First-principles data

Sn2CaS3 [P-3m1, no. 164] | HSE06 hybrid DFT | atomic volume 24.4 Å3/atom